Ba₃Pd₂Ge₄ (barium palladium germanide), thin film exposing the (110) face, about 8 Å thick (on the ordered crystal's own axes), with Ni for the outermost Pd by hybrid DFT (HSE06) -> calculated band gap 0.00 eV